Computed values

With r2SCAN, we obtain for Gd₆Y₆Al₁₆Si₃O₄₈ (space group R3) (remark: the magnetic order is undecided) a net moment of 0.0 μB per atom.